## Sr2IrPdGa4 (Amm2)
DFT-r2SCAN results
C44: 19.0 GPa
C55: 26.3 GPa
C66: 51.1 GPa